We ran r²SCAN on the (310) surface of TiTc (space group Pm-3m) and found that its surface energy is 2.82 J/m².
When the (001) surface of Ag3Mn(NO3)F6 (space group P1) (another cut) is calculated with r²SCAN, the surface energy is 0.20 J/m².
When the (100) surface of MnRhIr (space group P4/mmm) is calculated with r²SCAN, the surface energy is 2.63 J/m².
When the (331) surface plane of Pd2HgPb (space group Fm-3m) is calculated with r²SCAN+rVV10, the surface energy is 1.02 J/m².